Computed values

1. layered hexagonal (held flat) Al0.75Sc0.25N with Zr on 6.25% of the cation sites and compensating vacancies on 2.08% of the cation sites, stress-free, one quasi-random Al32Sc12Zr3N48 cell: HSE06 on r²SCAN+rVV10 geometries (remark: this method missed its lab check) computed VBM–CBM gap (counting any defect levels) 2.8 eV
2. neutral Pd atom interacting with a neutral Re atom in vacuum, lowest electronic state found, positive when Re carries the partial positive charge: scalar-relativistic r²SCAN dipole at 1.5 Å internuclear separation -0.29 D, dipole at 1.6 Å internuclear separation 0.71 D, dipole at 1.8 Å internuclear separation 0.89 D, dipole at 2 Å internuclear separation 0.45 D, dipole at 2.2 Å internuclear separation 0.17 D
3. non-crystalline In2O3, O atom (of a hydroxyl; neighbours In at 2.24 Å (which has 6 O), In at 2.27 Å (6 O); H at 0.985 Å; 0.99 Å from the defect) at interstitial H (charge -1; as a hydroxyl; nearest metals In at 2.6 Å, In at 2.7 Å, In at 3.0 Å, In at 3.1 Å and In at 3.2 Å): HSE06 on r²SCAN geometries (remark: such values missed their lab check; a learned potential made the glass; it may ionize in a larger cell; metals trap two of the electrons, and in HSE06 such forms are almost never as stable as charge +1; includes a lasting rearrangement of the glass) nuclear quadrupole coupling constant C_Q of ¹⁷O -5.22 MHz, quadrupolar asymmetry 0.55
4. the reaction C2H5* → C2H4* + H* on Mo(111): harmonic transition-state theory on RPBE//rev-vdW-DF2 log10 of the forward rate constant in s⁻¹ at 200 °C 9.0, log10 of the forward rate constant in s⁻¹ at 300 °C 9.6, log10 of the forward rate constant in s⁻¹ at 400 °C 10.1, log10 kb (s⁻¹ per site, unit coverages) at 300 °C 6.4
5. gaseous AlHBr2, name: dibromohydridoaluminium: PBE0-D3(BJ)//ωB97X-D3(BJ) (remark: not checked against measurements) AEA 1.22 eV, vertical detachment energy (VDE) of the anion 2.25 eV
6. the reaction cyclo[CH2CH2CH2CHCHCH]* → chd* + H* on N/Ti-terminated TiN(100), chd: 1,3-cyclohexadiene: r²SCAN+rVV10//rev-vdW-DF2 (remark: the same calculation in rev-vdW-DF2 missed its lab check) Ea from the adsorbed reactant 1.36 eV
7. TaBr* + H* → Ta* + HBr* on the silicon-terminated (10-12) surface of TaSi2: r²SCAN+rVV10//rev-vdW-DF2 (remark: this method puts whole depositions too far uphill) energy of reaction with all species adsorbed separately 3.02 eV
8. the reaction cyclo[CCCHCHCH]* → CHCHCHCC* on Ni/Si-terminated NiSi(111): harmonic transition-state theory on optB88-vdW//rev-vdW-DF2 (remark: the same calculation in rev-vdW-DF2 missed its lab check on barriers; the surface itself rearranges) log10 of the forward rate constant in s⁻¹ at 200 °C -8.8, log10 of the forward rate constant in s⁻¹ at 300 °C -5.0, log10 of the forward rate constant in s⁻¹ at 400 °C -2.4, base-10 logarithm of the reverse reaction rate constant in s⁻¹ at 300 °C 1.0
9. clean MgO(100) slab, surface Mg atom (bonded to 5 O, and to Cl of the adsorbate; level with the adsorbate-free surface's top heavy atom; one of 4 alike) beside intact adsorbed HfCl4, θ = 0.71 nm⁻²: r²SCAN+rVV10 (remark: a bond of the surface opens) min. Mg-O bond distance 2.00 Å, longest Mg–O bond length 2.30 Å, distance from surface Mg to the bonded Cl atom of the adsorbate 2.74 Å
10. atomic iodine adsorbed as a layer on Al-terminated Ni2Al3(10-11), lateral cell area: 1.21 nm²: RPBE//rev-vdW-DF2 (remark: not checked against measurements) ΔEf per adsorbate at 5.8 nm^-2 vs. I2(g), mean -1.48 eV, ΔEf per adsorbate at 6.6 nm^-2 vs. I2(g), mean -1.30 eV, ΔEf per adsorbate at 7.4 nm^-2 vs. I2(g), mean -1.19 eV
11. bare Ru(0001), O atom (in C13H17HfO; bonded to C and Hf, and to Ru of the surface) of reacted Hf(MeCp)2Me(OMe) (split into C13H17HfO (on Ru) and CH3 (on Ru)), coverage 0.63 per nm²: r²SCAN+rVV10 (remark: other products may be lower) interatomic distance between bonded O and C atoms 1.41 Å, interatomic distance between bonded O and Hf atoms 2.03 Å, O–Ru bond length to the surface 2.21 Å, z coordinate relative to the highest non-hydrogen atom of the slab without adsorbate 2.2 Å
12. 4H-silicon carbide, complex of a Mg-for-Si substitution and the H interstitial (Mg_Si–H_i), 4H polytype, -1 charge state, Si site with 4 C neighbors at 1.88–1.89 Å: r2SCAN (remark: such values missed their lab check) initial-state C 1s BE shift vs. pristine bulk (one atom, 1.8 Å from defect center) -0.09 eV, initial-state C 1s BE shift vs. pristine bulk (one atom, 2.0 Å from defect center) -1.43 eV, average change in carbon 1s binding energy from its perfect-crystal value for 2 atoms 2.4 Å from the defect center (initial-state approximation) -1.60 eV, average change in silicon 2p binding energy from its perfect-crystal value for 2 atoms 2.8 Å from the defect center (initial-state approximation) -0.31 eV, initial-state Si 2p BE shift vs. pristine bulk (one atom, 2.9 Å from defect center) -0.57 eV, initial-state Si 2p BE shift vs. pristine bulk (one atom, 3.0 Å from defect center) -0.15 eV
13. gas-phase reaction SiH2(NMe2)2 → Si(NMe2)2 + H2: PBE0-D3(BJ) (remark: the same calculation in ωB97M-V missed its lab check) ΔH‡ (298 K), one step 289.4 kJ/mol, entropy of activation at 298 K and 1 bar (one step) 7 J/(mol K)
14. bare C54-phase TiSi2(001), reaction AcOH → C2H3O2* + H* (by C-H scission; AcOH = acetic acid), slab cell with a surface area of 1.57 nm²: optB88-vdW//r²SCAN+rVV10 (remark: r2SCAN+rVV10 missed its lab check on barriers; includes a rearrangement of the surface; the slab has a lower form) energy barrier with respect to the adsorbed state 1.68 eV
15. zinc-blende gallium(III) arsenide, Zn interstitial (Zn_i), defects of charge +2, ignoring scattering from mobile carriers: r²SCAN + T-matrix and Boltzmann transport (remark: this method missed its lab check on dopants that give free carriers; the defect's scattering is probably a little low) kL (300 K, defect conc. 1e17 cm⁻³) 42.5 W/(m K), phononic thermal conductivity at 300 K with 1 × 10¹⁸ defects per cubic centimeter 42.0 W/(m K), κL at 300 K with 1 × 10¹⁹ defects/cm³ 38.0 W/(m K), 300 K lattice thermal conductivity at a defect density of 1E20 cm-3 24.3 W/(m K), phonon heat conductivity for 1 × 10²¹ defects per cubic centimeter at 300 K 10.4 W/(m K)
16. HfCp(NMe2)3 adsorbed on bare CoSi2(111), ending in a Si-Co-Si trilayer, adsorbed as the whole molecule, 0.91 per square nanometre: rev-vdW-DF2 d_min(N_ads-Si_surf) 1.89 Å
17. gas-phase ion-pair formation e⁻ + Ru(chd) → Ru⁻ + chd⁺ + e⁻, chd: 1,3-cyclohexadiene: CCSD(T)//ωB97X-D3(BJ) (remark: not checked against measurements; some of this molecule's thresholds have a large triples correction; an atom's spin-orbit lowering may be too small) thermochemical threshold Eth(0 K) 9.72 eV
18. post-reaction complex in the gas-phase reaction of H2O with Si(OCH3)(OSiH3)3 to give Si(OH)(OSiH3)3 and CH3OH, singlet; second reactant: a molecular model of a methoxy group; surface modeled: silica: ωB97X-D3(BJ) ΔS with respect to the free reactants at 298 K and 1 bar -140.4 J/(mol K), q_Hirshfeld (first reactant fragment) 0.11 e
19. complexation equilibrium [Pb(H2O)6]²⁺(aq) + C6H5O7³⁻(aq) ⇌ [Pb(C6H5O7)(H2O)2]⁻(aq) + 4 H2O, ligand, in any protonation state: citrate: PBE0-D3(BJ)/SMD//B3LYP-D4 with no outer waters (remark: the same calculation in ωB97M-V/SMD missed its lab check; the method's mean absolute error on like measurements is 8.8 log units) log10 K_assoc at T = 25 °C 21.2
20. gas-phase dissociative ionization e⁻ + Al(SiMe3)Cl → AlCl + SiMe3⁺ + 2 e⁻: B2GP-PLYP-D3(BJ)//ωB97X-D3(BJ) (remark: not checked against measurements) thermochemical threshold Eth(0 K) 7.26 eV
21. CuAu-ordered GaAlAs2 [No. 115], O interstitial (O_i), alloy with ordered site occupancies: DD-RSH-CAM (remark: a further charge may be stable; a lower state may be missing; this method missed its lab check) highest stable charge state 0.00 e, lowest stable charge state -2 e
22. gas-phase ion-pair formation e⁻ + GaMe(vinyl) → GaMe⁺ + C2H3⁻ + e⁻: r²SCAN-D4//ωB97X-D3(BJ) (remark: not checked against measurements) thermochemical threshold Eth(0 K) 9.02 eV
23. monoclinic zirconium dioxide, Pb-for-Zr substitution (Pb_Zr), lowest-energy structure taken separately for each charge: HSEsol (remark: not checked against measurements) lowest eigenvalue of the elastic dipole tensor in charge state 0 (positive for lattice expansion) 2.9 eV, intermediate eigenvalue of the elastic dipole tensor in charge state 0 (positive for lattice expansion) 5.1 eV, P1 in the 0 charge state (elastic dipole principal values ordered P1 ≥ P2 ≥ P3, positive for dilatation of the crystal) 6.2 eV
24. bare Cu(111) surface, surface Cu atom (bonded to 9 Cu, and to N of the adsorbate; 0.2 Å above the adsorbate-free surface's top heavy atom; one of 2 alike) beside the adsorbed product of the step SiMe3* → SiMe2* + Me* (earlier: SiMe3(NMe2) dissociates at its bond to NMe2), θ = 1.14 nm⁻²: r²SCAN+rVV10 (remark: the product may have lower forms) length of the shortest copper–copper bond 2.49 Å, maximum Cu–Cu bond length 2.64 Å, distance from surface Cu to the bonded N atom of the adsorbate 2.03 Å
25. the reaction Rh(CH2CHCH2)3(g) + 27/8 (CH3)3CNH2(g) → Rh(s) + 21/4 CH3CH2CH3(g) + 27/8 CH2CNH(g): optB88-vdW//rev-vdW-DF2 (remark: this method missed its lab check, putting depositions too far uphill) ΔEel for the reaction 2.15 eV, reaction Gibbs energy at 200 °C with all gaseous species at partial pressures of 1 bar -1.92 eV, reaction Gibbs energy at 300 °C with all gaseous species at partial pressures of 1 bar -2.68 eV, reaction Gibbs energy at 400 °C with all gaseous species at partial pressures of 1 bar -3.43 eV
26. diamond cubic Si [Fd-3m], vacancy of Si next to interstitial Li, net spin 2 μB at charge +1 and 3 μB at charge 0: HSE06 (remark: the spin is unsure; one vibration describes it poorly; such values missed their lab check) mean number of phonons emitted (Huang–Rhys factor) on relaxing in charge state +1 from the charge 0 geometry 11, effective vibrational energy ħΩ of the charge +1 state along the +1/0 configuration coordinate 15 meV, mean number of phonons emitted (Huang–Rhys factor) on relaxing in charge state 0 from the charge +1 geometry 10, effective vibrational energy ħΩ of the charge 0 state along the +1/0 configuration coordinate 20 meV, photoluminescence linewidth at 0 K for recombination of a conduction-band electron with the defect in charge state +1 0.10 eV
27. sublimation 1/2 Nb2(C6H7P)4Cl8(s) → NbC12Cl4H14P2(g) (C6H7P has SMILES Pc1ccccc1), molecular solid, Pbca (No. 61), 4 formula units per unit cell: r²SCAN+rVV10//rev-vdW-DF2 (remark: the same calculation in rev-vdW-DF2 missed its lab check on differences between like compounds) E_sub (no ZPE or thermal corrections) 195.6 kJ/mol, estimated sublimation enthalpy ΔH_sub at 298 K (static ΔE_sub − 2RT) 190.6 kJ/mol
28. amorphous InGaZnO4 (cooled at 3 K/ps), Ga atom (bonded to 4 O; 3.79 Å from the defect) at an O vacancy holding one H (charge -1; as H on metal; the missing O was bonded to 2 In and 1 Zn; nearest metals Zn at 1.4 Å, Ga at 1.5 Å, In at 2.4 Å, Zn at 2.9 Å and Zn at 3.5 Å): r2SCAN (remark: such values missed their lab check; a learned potential made the glass; metals trap two of the electrons, and in HSE06 such forms are almost never as stable as charge +1) ⁷¹Ga NMR quadrupolar coupling parameter C_Q 12.5 MHz, quadrupolar asymmetry 0.17
29. β-Si3N4 [P63/m], vacancy on Si's site, charge -4, no free-carrier scattering, 1e20 defects/cm³, averaged over directions: PBEsol (partly with r²SCAN force constants) + T-matrix and Boltzmann transport (remark: the same calculation in r2SCAN missed its lab check on dopants that give free carriers; the defect's scattering is probably a little low; this method makes the pure crystal's conductivity far too high; a lower structure may have been missed; this charge state may not be the stable one) phononic thermal conductivity kph at 200 K 91.0 W/(m K), phononic thermal conductivity kph at 400 K 52.0 W/(m K), phononic thermal conductivity kph at 600 K 38.1 W/(m K)
30. amorphous In-Ga-Zn oxide (In:Ga:Zn = 4:2:3), O atom (bonded to 2 In, 1 Ga and 1 Zn; 2.60 Å from the defect) at interstitial H (charge -1; as H on metal; nearest metals In at 1.8 Å, Zn at 1.8 Å, Ga at 2.8 Å, In at 2.9 Å and Zn at 3.0 Å): LAK on r²SCAN geometries (remark: such values missed their lab check; a learned potential made the glass; usually not the lowest form at this charge) nuclear quadrupole coupling constant C_Q of ¹⁷O 2.50 MHz
31. hydrogen-terminated germanium (100)-(2×1) with one hydrogen atom at each end of every dimer, band of the rock of CH3 bonded to Si (mixed with the antisymmetric Si-C stretch of CH3 bonded to Si; the 2nd highest in wavenumber of 3 such; 2 modes per cell) at the reacting site after the step Ge-H* + SiMe3(NMe2) → Ge-SiMe3* + HNMe2, A_cell = 1.3 nm²: r²SCAN+rVV10 (remark: not checked against measurements; this method's intensities are noisy on Si and Ge, and weak ones by twofold or more; the product may have lower forms) out-of-plane IR intensity per cell 0.4 km/mol
32. alpha-Al2O3 [R-3c], Sb on Al's site, charge -1, spin 1/2, about C3 symmetry, nucleus: Sb with 3 O at 2.08 Å, part of the defect and with the most spin: PBEsol on HSE06 geometries (remark: the isotropic part lacks core polarization; in a test radical the isotropic part was over 25% off the all-electron value) isotropic HFCC a_iso of antimony-121 -62.5 MHz, anisotropic HFCC A_dip(¹²¹Sb) (with A∥ = A_iso + 2A_dip) 630 MHz